Simulation summary

formula & symmetry & functional & remark & Pockels coefficient (r41) [pm/V] \\
\hline
La$_{3}$Au$_{3}$Sb$_{4}$ & I$\bar{4}$3d & r2SCAN and r2SCAN+rVV10 & signs depend on the cell's orientation & -0.32 \\